{"compound": "ScNiP (scandium nickel phosphide)", "space_group": "P-6m2, No. 187", "method": "DFT (r2SCAN)", "cell volume per atom [Å³ per atom]": 14.8}
{"compound": "NaGaGeO4", "space_group": "I-4, No. 82", "method": "DFT (r2SCAN)", "cell volume per atom [Å³ per atom]": 14.2}
{"compound": "AuSiP", "space_group": "P-6m2, No. 187", "method": "optB86b-vdW", "cell volume per atom [Å³ per atom]": 20.3}
{"compound": "LiRh6BP3", "space_group": "P-6m2", "method": "DFT (r2SCAN)", "cell volume per atom [Å³ per atom]": 13.0}